DFT results

When WSiC2 (P3m1) is calculated with r2SCAN meta-GGA, the V/N is 11.6 Å³/atom.

When Hg2O (Pn-3m) is calculated with r2SCAN+rVV10, the density of states N(E) averaged over approximately E_F ± 0.2 eV is 0.278 states/eV per atom.